SrAl₂Ge₂ (P-3m1), on the lattice of CaAl2Ge2 by GGA-PBEsol -> 300 K lattice-scattering resistivity in the basal plane 36.83 micro-ohm cm, ρc (phonon-limited, 300 K) 69.52 micro-ohm cm, electron-phonon coupling constant λ 0.195, electronic mean free path at T = 300 K 14.89 nm
gamma-CuTi-type ZrAg by r²SCAN -> 300 K lattice-scattering resistivity in the basal plane 15.41 micro-ohm cm, electronic mean free path at T = 300 K 8.611 nm
zinc-blende indium phosphide (F-43m) by GGA-PBEsol -> calculated direct gap Eg,dir 0.558 eV; vs lab value: band gap 1.35 eV (sphalerite, at Γ)
2H-SiC (P63mc) by r²SCAN -> calculated direct gap Eg,dir 4.488 eV; vs lab value: SiC (cubic, F-43m): smallest direct gap 6.0 eV (300 K)